PBE0-D3(BJ)/SMD//B3LYP-D4 predicts that N(CH3)4⁺-assisted Si–O cleavage by aqueous OH⁻ in the Si(OH)F2-OSiH3 model of SiO2 (associative route in 1 M pre-associated etchant with 3 extra explicit solvent waters) (remark: this method missed its lab check) has a Gibbs free energy of association of the separated reactants into the reactant complex at 25 °C of -43.2 kJ mol⁻¹, a G(TS1) − ΣG(isolated reactants) at 25 °C (Si–O bond formation and 2 H transfers) of 14.5 kJ mol⁻¹, a relative Gibbs energy of the intermediate adduct (25 °C, separated reactants taken as zero) of -53.2 kJ mol⁻¹, a G(TS2) − G(separated reactants) for the Si–O bond-breaking step at 25 °C of -2.1 kJ mol⁻¹ and a ΔG of the product complex vs. separated reactants (25 °C) of -41.1 kJ mol⁻¹.
DLPNO-CCSD(T)/CBS//B3LYP-D4 plus ωB97M-V/SMD solvation gives Si-F scission by OH⁻ (aq., Si(SiH3)3-F cluster for post-halogen-etch Si) (no further explicit waters, etchant at 1 mol/L, associative path) (remark: this method missed its lab check; with so few waters the separated reactants lie too high, so the etchant seems too reactive) a Gibbs free energy of association of the separated reactants into the reactant complex at 25 °C of 20.4 kJ mol⁻¹, a relative Gibbs energy of the intermediate adduct (25 °C, separated reactants taken as zero) of -66.4 kJ mol⁻¹, a G(TS2) − G(separated reactants) for the Si–F bond-breaking step at 25 °C of -34.3 kJ mol⁻¹ and a ΔG of the product complex vs. separated reactants (25 °C) of -61.5 kJ mol⁻¹.
LC-ωPBE-D3(BJ)/SMD//B3LYP-D4 gives the aqueous cleavage of the Si-C bond of Si(OH)3-CH2SiH3 (a cluster model of SiC or SiCO) by HF2⁻ (1 further explicit water, etchant at 1 mol/L, associative path) (remark: this method missed its lab check; with so few waters the separated reactants lie too high, so the etchant seems too reactive) a Gibbs free energy of association of the separated reactants into the reactant complex at 25 °C of 13.8 kJ mol⁻¹, a ΔG of TS1 for Si-F bond formation at 25 °C with respect to the separate reactants of 62.3 kJ mol⁻¹, a relative Gibbs energy of the intermediate adduct (25 °C, separated reactants taken as zero) of 52.0 kJ mol⁻¹, a Gibbs energy of the Si–C cleavage/H-transfer transition state (TS2) at 25 °C measured from the reactants at infinite separation of 151.9 kJ mol⁻¹ and a ΔG of the product complex vs. separated reactants (25 °C) of -62.2 kJ mol⁻¹.
ωB97M-V/SMD//B3LYP-D4 gives the aqueous cleavage of the Si-F bond of SiH(SiH3)2-F (a cluster model of silicon after a halogen's etch) by acid hydrolysis with H3O⁺ (3 further explicit waters, etchant at 1 mol/L, associative path) (remark: this method missed its lab check; probably too high, as the hydronium must stay beside the bond) a Gibbs free energy of association of the separated reactants into the reactant complex at 25 °C of 34.1 kJ mol⁻¹, a relative Gibbs energy of the intermediate adduct (25 °C, separated reactants taken as zero) of 57.4 kJ mol⁻¹, a free energy of the second transition state (Si–F bond breaking and 2 hydrogen transfers) with respect to the isolated reactants at 25 °C of 87.1 kJ mol⁻¹ and a ΔG of the product complex vs. separated reactants (25 °C) of 69.0 kJ mol⁻¹.
LC-ωPBE-D3(BJ)/SMD//B3LYP-D4 gives the reaction of HF with InCl2(H2O)–PH2 (model compound for InP) that cleaves the In–P linkage in aqueous solution (microsolvated by 3 extra waters, 1 mol/L etchant, metal binds the entering ligand first) (remark: this method missed its lab check; includes the metal's uptake of water; the metal may hold too few waters) a Gibbs free energy of association of the separated reactants into the reactant complex at 25 °C of 10.1 kJ mol⁻¹, a G_rel of the In–F bond-forming, H-transfer transition state TS1 (25 °C, zero at separated reactants) of 30.8 kJ mol⁻¹, a G_rel of the 1st intermediate (intact bond, new metal-bound group other than H2O, T = 25 °C, referenced to separated reactants) of 17.1 kJ mol⁻¹, a G(TS2) − G(separated reactants) for H transfer at 25 °C of 49.5 kJ mol⁻¹, a free energy of intermediate 2, with the bond unbroken and a new non-aqua ligand on the metal centre, relative to the isolated reactants at 25 °C of -7.8 kJ mol⁻¹ and a Gibbs energy ΔG of the In–P bond-breaking transition state TS3 at 25 °C referenced to infinitely separated reactants of 10.3 kJ mol⁻¹.
LC-ωPBE-D3(BJ)/SMD//B3LYP-D4 gives Si–Si bond oxidation by H2O2 in water (SiH2(OH)-Si(GeH3)3 cluster model of SiGe) (with 3 extra water molecules treated explicitly, 1 mol L⁻¹ etchant, oxidation via a multistep mechanism) (remark: this method missed its lab check) a Gibbs free energy of association of the separated reactants into the reactant complex at 25 °C of 23.3 kJ mol⁻¹, a G(first intermediate, adduct) − G(separated reactants) at 25 °C of 90.7 kJ mol⁻¹, a relative free energy at 25 °C of the adduct formed as the second intermediate, with the sum of the isolated reactants set to zero of 43.3 kJ mol⁻¹, a Gibbs energy of the third transition state relative to the separated reactants (Si-O forms, Si-Si breaks, O-O breaks and 2 H transfers, 25 °C) of 121.2 kJ/mol and a ΔG of the product complex vs. separated reactants (25 °C) of -472.7 kJ mol⁻¹.
ωB97M-V/SMD//B3LYP-D4 predicts that the reaction Al(OH)2(H2O)-NHAl(OH)2(H2O) + CH3COOH (aq, Al-N cleavage, AlN cluster model) (microsolvated by 3 extra waters, 1 mol/L etchant, metal binds the entering ligand first) (remark: this method missed its lab check; includes the metal's uptake of water; the metal may hold too few waters; forms with a further bridge, which can be much lower, were left out) has a Gibbs free energy of association of the separated reactants into the reactant complex at 25 °C of -5.3 kJ mol⁻¹, a ΔG of TS1 for Al-O bond formation at 25 °C with respect to the separate reactants of 13.2 kJ mol⁻¹, a ΔG of the intermediate vs. separated reactants (bond intact, new ligand other than H2O on the metal, 25 °C) of -20.3 kJ mol⁻¹, a free-energy change from the separated reactants to the second transition state (Al–N bond scission accompanied by hydrogen transfer) at 25 °C of 30.9 kJ mol⁻¹ and a ΔG of the product complex vs. separated reactants (25 °C) of -45.1 kJ mol⁻¹.
r2SCAN-D4/SMD//B3LYP-D4 predicts that Si-H scission by OH⁻ (aq., SiH2(GeH3)-H cluster for SiGe) (associative pathway, 3 additional explicit waters, etchant concentration 1 mol/L) (remark: this method missed its lab check) has a Gibbs free energy of association of the separated reactants into the reactant complex at 25 °C of 29.0 kJ mol⁻¹, a ΔG of TS1 for Si-O bond formation at 25 °C with respect to the separate reactants of 51.5 kJ mol⁻¹, a G(first intermediate, adduct) − G(separated reactants) at 25 °C of 23.9 kJ mol⁻¹, a G(TS2) − G(separated reactants) for the Si–H bond-breaking step at 25 °C of 63.5 kJ mol⁻¹, a ΔG(IM2) relative to isolated reactants (bond cleaved, new group on central atom, T = 25 °C) of 44.9 kJ mol⁻¹ and a ΔG of the product complex vs. separated reactants (25 °C) of -64.3 kJ mol⁻¹.
r2SCAN-D4/SMD//B3LYP-D4 gives the reaction of HF with SiH(SiH3)2–GeH3 (model compound for SiGe) that cleaves the Si–Ge linkage in aqueous solution (associative pathway, 3 additional explicit waters, etchant concentration 1 mol/L) (remark: this method missed its lab check) a Gibbs free energy of association of the separated reactants into the reactant complex at 25 °C of 31.4 kJ mol⁻¹, a G(first intermediate, adduct) − G(separated reactants) at 25 °C of 76.9 kJ mol⁻¹, a ΔG(IM2) relative to isolated reactants (bond cleaved, new group on central atom, T = 25 °C) of 105.8 kJ mol⁻¹ and a ΔG of the product complex vs. separated reactants (25 °C) of -10.6 kJ mol⁻¹.
ωB97M-V/SMD//B3LYP-D4 predicts that the aqueous cleavage of the Si-H bond of SiH(SiH3)2-H (a cluster model of silicon) by HF with HCl (3 more waters included explicitly, 1 mol dm⁻³ etchant with its components already associated, proceeds directly with no adduct) (remark: this method missed its lab check) has a Gibbs free energy of association of the separated reactants into the reactant complex at 25 °C of 28.7 kJ mol⁻¹, a ΔG(separated reactants → TS) at 25 °C for Si–H rupture accompanied by Si–F formation and 3 H transfers of 95.9 kJ mol⁻¹ and a ΔG of the product complex vs. separated reactants (25 °C) of -46.2 kJ mol⁻¹.
PBE0-D3(BJ)/SMD//B3LYP-D4 gives Si-O scission by OH⁻(aq) in Si(OH)3-OAl(OH)2(H2O) (Al silicate cluster) (associative pathway, 3 additional explicit waters, etchant concentration 1 mol/L) (remark: this method missed its lab check; includes the metal's uptake of water; the metal may hold too few waters; forms with a further bridge, which can be much lower, were left out) a Gibbs free energy of association of the separated reactants into the reactant complex at 25 °C of -78.2 kJ mol⁻¹, a G(TS1) − ΣG(isolated reactants) at 25 °C (Si–O bond formation and 2 H transfers) of 35.6 kJ mol⁻¹, a relative Gibbs energy of the intermediate adduct (25 °C, separated reactants taken as zero) of -10.6 kJ mol⁻¹, a G(TS2) − G(separated reactants) for the Si–O bond-breaking step at 25 °C of -8.0 kJ mol⁻¹ and a ΔG of the product complex vs. separated reactants (25 °C) of -54.1 kJ mol⁻¹.
LC-ωPBE-D3(BJ)/SMD//B3LYP-D4 predicts that the aqueous cleavage of the Ge-S bond of Ge(OH)3-SGeH3 (a cluster model of sulfur-passivated germanium) by HF2⁻ (associative pathway, 3 additional explicit waters, etchant concentration 1 mol/L) (remark: this method missed its lab check) has a Gibbs free energy of association of the separated reactants into the reactant complex at 25 °C of 11.6 kJ mol⁻¹, a ΔG of TS1 for Ge-F bond formation at 25 °C with respect to the separate reactants of 42.9 kJ mol⁻¹, a relative Gibbs energy of the intermediate adduct (25 °C, separated reactants taken as zero) of 26.5 kJ mol⁻¹, a G(TS2) − G(separated reactants) for the Ge–S bond-breaking step at 25 °C of 69.9 kJ mol⁻¹ and a ΔG of the product complex vs. separated reactants (25 °C) of 15.7 kJ mol⁻¹.